First-principles data

Within DFT (PBEsol), a (11-20) film of Co3Cu (about 7 Å thick ({110} on the underlying cubic axes), with Ag for the outermost Cu) is found to have a magnetic moment of 1.25 Bohr magnetons per atom.
Within LAK, InFeTa<sub>2</sub>O<sub>8</sub> in Cm is found to have a magnetic moment of 0.42 Bohr magnetons per atom.
Within DFT (PBEsol), a (100)-oriented film of Ti<sub>2</sub>Pd<sub>2</sub>In (thickness: approx. 11 Å, indexing: ordered cell, substitution: Cu for outermost Pd) (remark: doubtful: the cells may be in different spin or electronic states, so their differences needn't come from the stated change) is found to have a magnetic moment of 0.19 Bohr magnetons per atom.
LaFeGe<sub>3</sub>(100) surface in I4mm (slab thickness = 4.3 Å) was studied in DFT (PBEsol), where its magnetic moment equals 0.46 Bohr magnetons per atom.